## hexagonal YVTe4 (P-6m2, No. 187), at a pressure of 1.5 GPa
DFT-PBEsol results
density of states within about 0.2 eV of the Fermi level: 0.559 states/eV per atom
spin polarisation near the Fermi level: 4.20 %
largest spin moment on one atom: 1.175 μB

## defect chalcopyrite CdIn2Te4 (I-4, No. 82)
DFT-PBEsol results
bulk modulus: 26 GPa

## Fe3CoNi2 (C2/m), -1% uniaxial strain along [001]
DFT-PBE results
net magnetic moment: 1.8 μB/atom

## orthorhombic HgZn2S2Se (Imm2, No. 44)
PW91 results
mean electron effective mass: 0.08 m_e

## tetragonal BaSrHf2O6 (P4/mmm, No. 123), under uniaxial strain of +2.4% in the [001] direction, other dimensions fixed
DFT-PBEsol results
remark: doubtful
hole mass (harmonic mean over directions): 1.211 m_e

## VS2, free-standing 2D crystal, uniaxial ε = -0.75% along the shortest lattice translation
DFT-PBEsol results
density of states within about 0.2 eV of the Fermi level: 0.568 states/eV per atom
spin polarisation near the Fermi level: -9.58 %
largest spin moment on one atom: 0.672 μB
energy relative to the unstrained cell: 0.604 meV/atom
uniaxial stress, positive in tension: -0.732 N/m

## monoclinic ordered Cd0.75Zn0.25Se (P2_1, No. 4), +0.5% [001] uniaxial strain
PET-OMAD-S+D3(BJ) (machine-learned potential) results
volume: 26 Å³/atom

## hexagonal NbPbS2 (P6_3/mmc, No. 194)
DFT-r2SCAN results
formation energy: -1.1 eV/atom